r2SCAN meta-GGA predicts that a rhenium dopant on an indium site (Re_{In}) in cubic ordered In0.25Al0.75P in P-43m, #215 (alloy with ordered site occupancies) has a minimum Re–P interatomic distance in charge state +2 of 2.34 Å, a rhenium displacement from the lattice site in the +2 charge state of 0.01 Å, a minimum Re–P interatomic distance in charge state +1 of 2.33 Å, a rhenium displacement from the lattice site in the +1 charge state of 0.01 Å, a minimum Re–P interatomic distance in charge state 0 of 2.33 Å and a rhenium displacement from the lattice site in the 0 charge state of 0.01 Å.